Simulation summary

* Be13Yb (Fm-3c): r²SCAN plasma frequency 2.80 eV, rms Fermi velocity 3.74 ×10⁵ m/s, resistivity times mean free path 25.3 ×10⁻¹⁶ Ω m²
* ZnCuY3 (Cmcm): r²SCAN largest spin moment within a sphere 0.20 μB
* AlRhRuZr (F-43m): r²SCAN shear modulus 106 GPa, Young's modulus 272 GPa, Poisson ratio 0.28, density 8.69 g/cm³, hydrostatic bulk modulus 205 GPa, universal anisotropy index 0.05
* CuZr8 (I4/mmm): r²SCAN interband ε2 (3 eV) 17, interband ε2 (5 eV) 7.3
* HgGdFrSe3 (Cmcm): r2SCAN+rVV10 band centre from the valence band top (filled shells, Se 4p) -1.67 eV
* Mo2AsP3 (Cm): r²SCAN states at the Fermi level per eV per atom of its element (Mo 4d) 0.36, states at the Fermi level per eV per atom of its element (As 4s) 0.006, states at the Fermi level per eV per atom of its element (As 4p) 0.059, states at the Fermi level per eV per atom of its element (P 3p) 0.049
* CeK3Sb2Te6 (C2/m): r2SCAN+rVV10 other spins edge below the valence band top 0.69 eV, other spins edge above the conduction band bottom 0.10 eV
* LaSc2Zn (P4/mmm): r²SCAN elastic constant (C11) 93.2 GPa, elastic constant (C12) 22.9 GPa, elastic constant (C13) 34.4 GPa, elastic constant (C33) 81.4 GPa, elastic constant (C44) 46.5 GPa, elastic constant (C66) 42.7 GPa